Simulation summary

When a surface O atom (bonded to 2 Zr, and to Al of the adsorbate; 0.1 Å below the adsorbate-free surface's top heavy atom) beside the adsorbed product of the step O-H* + AlEt3 → O-AlEt2* + C2H6 on OH-terminated m-ZrO2(001) (7.5 bridging OH nm⁻²) (adsorbed at a surface density of 0.93 × 10¹⁴ per cm²) is calculated with r²SCAN+rVV10 (remark: the product may have lower forms), the shortest O–Zr bond is 2.10 angstrom, the largest bond length d(O–Zr) is 2.15 angstrom and the O–Al bond length to the adsorbate is 1.80 angstrom.